First-principles data

a hydrogen-like model (on r2SCAN+rVV10's band mass) predicts that interstitial H in Ca6GaN5 (P63/mcm) (remark: a hydrogen-like estimate) has a deepest defect level from the nearest band edge (DD-RSH-CAM) of 0.03 eV and a DD-RSH-CAM donor ionization energy of interstitial hydrogen (level below E_C) of 0.03 eV.